[HSE06 on r2SCAN geometries] a-InZnO (In:Zn = 1:5), Zn atom (bonded to 4 O; 3.22 Å from the defect) at interstitial H (charge -1; as H on metal; nearest metals Zn at 1.7 Å, In at 1.9 Å, Zn at 2.7 Å, Zn at 2.8 Å and Zn at 3.0 Å) (remark: such values missed their lab check; a learned potential made the glass; usually not the lowest form at this charge; includes a lasting rearrangement of the glass): ⁶⁷Zn quadrupole coupling constant (C_Q) = 22.3 MHz
[HSE06 on r2SCAN geometries] a-GaZnO (Ga:Zn = 1:2), Zn atom (bonded to 4 O; 2.46 Å from the defect) at an O vacancy (charge 0; the missing O was bonded to 1 Ga and 3 Zn; nearest metals Zn at 1.4 Å, Ga at 1.7 Å, Zn at 2.5 Å, Zn at 2.7 Å and Zn at 2.8 Å) (remark: such values missed their lab check; a learned potential made the glass): ⁶⁷Zn quadrupole coupling constant (C_Q) = 39.5 MHz
[HSE06 on r2SCAN geometries] amorphous InGaZnO4 (cooled at 3 K/ps), Zn atom (bonded to 4 O; 2.15 Å from the defect) at an O vacancy (charge +2; the missing O was bonded to 2 In and 2 Zn; nearest metals Zn at 2.1 Å, In at 2.2 Å, In at 2.3 Å, Zn at 2.5 Å and Ga at 2.7 Å) (remark: such values missed their lab check; a learned potential made the glass; includes a lasting rearrangement of the glass): ⁶⁷Zn quadrupole coupling constant (C_Q) = 20.0 MHz
[LAK on r2SCAN geometries] a-GaZnO (Ga:Zn = 2:1), Zn atom (bonded to 4 O; 3.93 Å from the defect) at interstitial H (charge +1; as a hydroxyl; nearest metals Ga at 2.4 Å, Zn at 2.4 Å, Ga at 2.6 Å, Ga at 3.1 Å and Ga at 3.3 Å) (remark: such values missed their lab check; a learned potential made the glass): ⁶⁷Zn quadrupole coupling constant (C_Q) = -25.5 MHz
[r2SCAN meta-GGA] amorphous 5:1:6 indium-gallium-zinc oxide, Zn atom (neighbours O at 1.97, 1.99 and 2.05 Å; H at 1.64 Å; nearest metal Zn at 2.83 Å; 1.64 Å from the defect) at interstitial H (charge -1; as H on metal; nearest metals Zn at 1.6 Å, In at 2.0 Å, In at 3.3 Å, In at 3.3 Å and Zn at 3.4 Å) (remark: such values missed their lab check; a learned potential made the glass; usually not the lowest form at this charge): ⁶⁷Zn quadrupole coupling constant (C_Q) = -15.8 MHz, asymmetry parameter of the nuclear quadrupole interaction = 0.85
[r2SCAN with semicore states] amorphous In-Zn oxide (In:Zn = 1:3), Zn atom (bonded to 4 O at 1.98 to 2.04 Å), defect-free, quenched sample 6 (remark: such values missed their lab check; a learned potential made the glass): ⁶⁷Zn quadrupole coupling constant (C_Q) = 19.0 MHz
[HSE06 on r2SCAN geometries] a-GaZnO (Ga:Zn = 5:1), Zn atom (bonded to 4 O; 2.71 Å from the defect) at an O vacancy holding two H (charge 0; as two H on metals; the missing O was bonded to 3 Ga; nearest metals Ga at 1.7 Å, Ga at 1.9 Å, Ga at 2.1 Å, Zn at 2.9 Å and Ga at 3.0 Å) (remark: such values missed their lab check; a learned potential made the glass): ⁶⁷Zn quadrupole coupling constant (C_Q) = -14.9 MHz
[HSE06 on r2SCAN geometries] amorphous 1:1:2 indium-gallium-zinc oxide, Zn atom (bonded to 4 O; 3.67 Å from the defect) at interstitial H (charge -1; as H on metal; nearest metals Ga at 1.7 Å, Zn at 2.2 Å, In at 2.2 Å, Zn at 2.8 Å and In at 3.1 Å) (remark: such values missed their lab check; a learned potential made the glass; usually not the lowest form at this charge): ⁶⁷Zn quadrupole coupling constant (C_Q) = 16.7 MHz
[LAK on r2SCAN geometries] a-InZnO (In:Zn = 1:1), Zn atom (bonded to 5 O at 1.90 to 2.34 Å), defect-free, melt-quenched sample 5 (remark: such values missed their lab check; a learned potential made the glass): ⁶⁷Zn quadrupole coupling constant (C_Q) = 23.4 MHz
[HSE06 on r2SCAN geometries] amorphous 1:3:2 indium-gallium-zinc oxide, Zn atom (bonded to 4 O; 3.93 Å from the defect) at an O vacancy holding two H (charge +2; as one H on metal and a hydroxyl; the missing O was bonded to 1 Ga and 3 Zn; nearest metals Zn at 1.8 Å, Zn at 1.9 Å, Ga at 2.2 Å, Zn at 2.9 Å and Ga at 3.3 Å) (remark: such values missed their lab check; a learned potential made the glass): ⁶⁷Zn quadrupole coupling constant (C_Q) = -6.9 MHz
[HSE06 on r2SCAN geometries] a-InZnO (In:Zn = 2:1), Zn atom (bonded to 4 O; 3.75 Å from the defect) at two interstitial H from a split H2 (charge 0; as one H on metal and a hydroxyl; the metals nearest to either H are Zn at 1.7 Å, In at 2.1 Å, In at 2.6 Å, In at 2.8 Å and In at 2.9 Å) (remark: such values missed their lab check; a learned potential made the glass): ⁶⁷Zn quadrupole coupling constant (C_Q) = 21.3 MHz
[LAK on r2SCAN geometries] amorphous 1:3:6 indium-gallium-zinc oxide, Zn atom (bonded to 4 O; to 5 O without the defect; 2.60 Å from the defect) at an O vacancy holding two H (charge +2; as one H on metal and a hydroxyl; the missing O was bonded to 1 Ga and 3 Zn; nearest metals Ga at 1.6 Å, Zn at 2.1 Å, Zn at 2.1 Å, Zn at 2.6 Å and In at 3.4 Å) (remark: such values missed their lab check; a learned potential made the glass): ⁶⁷Zn quadrupole coupling constant (C_Q) = 15.3 MHz
[HSE06 on r2SCAN geometries] a-GaZnO (Ga:Zn = 1:1), Zn atom (bonded to 3 O; 2.37 Å from the defect) at interstitial H (charge -1; as a hydroxyl; nearest metals Zn at 2.4 Å, Zn at 2.5 Å, Ga at 2.6 Å, Zn at 2.7 Å and Ga at 2.9 Å) (remark: such values missed their lab check; a learned potential made the glass; metals trap two of the electrons): ⁶⁷Zn quadrupole coupling constant (C_Q) = 48.6 MHz
[LAK on r2SCAN geometries] amorphous Ga-Zn oxide (Ga:Zn = 1:5), Zn atom (neighbours O at 1.92, 2.00, 2.14 and 2.41 Å; H at 1.61 Å; nearest metal Zn at 2.92 Å; 1.61 Å from the defect) at interstitial H (charge -1; as H on metal; nearest metals Zn at 1.6 Å, Zn at 1.6 Å, Zn at 2.8 Å, Zn at 2.9 Å and Zn at 3.2 Å) (remark: such values missed their lab check; a learned potential made the glass; usually not the lowest form at this charge; includes a lasting rearrangement of the glass): ⁶⁷Zn quadrupole coupling constant (C_Q) = -20.3 MHz, asymmetry parameter of the nuclear quadrupole interaction = 0.62
[r2SCAN meta-GGA] amorphous 3:2:1 indium-gallium-zinc oxide, Zn atom (bonded to 5 O; 2.48 Å from the defect) at an O vacancy (charge 0; the missing O was bonded to 1 In, 2 Ga and 1 Zn; nearest metals Ga at 1.8 Å, In at 1.8 Å, Zn at 2.5 Å, Ga at 2.5 Å and Ga at 3.5 Å) (remark: such values missed their lab check; a learned potential made the glass): ⁶⁷Zn quadrupole coupling constant (C_Q) = 26.4 MHz, asymmetry parameter of the nuclear quadrupole interaction = 0.54
[LAK on r2SCAN geometries] amorphous 1:1:4 indium-gallium-zinc oxide, Zn atom (bonded to 4 O at 1.90 to 2.06 Å), defect-free, melt-quenched sample 5 (remark: such values missed their lab check; a learned potential made the glass): ⁶⁷Zn quadrupole coupling constant (C_Q) = -20.8 MHz
[r2SCAN meta-GGA] amorphous 2:1:3 indium-gallium-zinc oxide, Zn atom (bonded to 4 O; 2.81 Å from the defect) at an O vacancy (charge +2; the missing O was bonded to 3 In and 1 Zn; nearest metals In at 2.1 Å, In at 2.4 Å, In at 2.7 Å, Zn at 2.8 Å and Zn at 3.4 Å) (remark: such values missed their lab check; a learned potential made the glass; includes a lasting rearrangement of the glass): ⁶⁷Zn quadrupole coupling constant (C_Q) = 19.5 MHz, asymmetry parameter of the nuclear quadrupole interaction = 0.73
[r2SCAN with semicore states] amorphous 2:3:1 indium-gallium-zinc oxide, Zn atom (bonded to 4 O at 1.89 to 2.14 Å), defect-free, melt-quenched sample 4 (remark: such values missed their lab check; a learned potential made the glass): ⁶⁷Zn quadrupole coupling constant (C_Q) = 36.2 MHz
[LAK on r2SCAN geometries] amorphous In-Ga-Zn oxide (In:Ga:Zn = 3:1:1), Zn atom (with a share of the trapped electrons; neighbours O at 1.96, 1.97 and 2.18 Å; nearest metal Zn at 2.51 Å; 1.55 Å from the defect) at an O vacancy with one H 2.1 Å away (charge -1; as H on metal; the missing O was bonded to 1 In and 3 Zn; the metals nearest to the vacant site are Zn at 1.6 Å, Zn at 1.9 Å, In at 2.0 Å, Zn at 2.7 Å and Zn at 3.3 Å) (remark: such values missed their lab check; a learned potential made the glass; it may ionize in a larger cell; metals trap two of the electrons, and in HSE06 such forms are almost never as stable as charge +1): ⁶⁷Zn quadrupole coupling constant (C_Q) = 20.2 MHz, asymmetry parameter of the nuclear quadrupole interaction = 0.16
[r2SCAN with semicore states] amorphous 5:1:3 indium-gallium-zinc oxide, Zn atom (bonded to 5 O at 2.00 to 2.17 Å), defect-free, melt-quenched sample 6 (remark: such values missed their lab check; a learned potential made the glass): ⁶⁷Zn quadrupole coupling constant (C_Q) = -12.3 MHz